Simulation summary

Q: What does RPBE on rescaled r2SCAN geometries give for an unsupported (10-10) film with a thickness of 1.12 nm, made of MoP in P-6m2, No. 187 (8-atomic-layer slab, asymmetrically terminated, topmost layer P, 300 K, J ∥ [1-210]) (remark: not checked against measurements)?
A: The conductance per unit width in the ballistic limit is 8.16 G₀/nm, the G$_{ballistic}$/A is 0.560 ×10¹⁵ S/m², the area-normalized ballistic conductance relative to bulk is 0.927 and the σ/σ$_{bulk}$ (same constant τ) is 0.518.